First-principles data

crystal, symmetry, functional, result
Co2MnMg, P4/mmm, r2SCAN meta-GGA, average Bader volume of Mg 5.4 Å^3; average Bader volume of Mn 11.5 Å^3; average Bader volume of Co 17.5 Å^3
IrAc2LiO6, P21/c, r2SCAN meta-GGA, average Bader volume of Li 2.8 Å^3; average Bader volume of Ac 20.1 Å^3; average Bader volume of Ir 10.7 Å^3; average Bader volume of O 12.3 Å^3
AlSrLiSb2, P3m1, r²SCAN+rVV10, average Bader volume of Li 3.8 Å^3; average Bader volume of Sr 20.7 Å^3; average Bader volume of Al 12.4 Å^3; average Bader volume of Sb 50.9 Å^3
PtPdCa2, Fm-3m, r2SCAN meta-GGA, average Bader volume of Ca 12.9 Å^3; average Bader volume of Pd 26.8 Å^3; average Bader volume of Pt 31.5 Å^3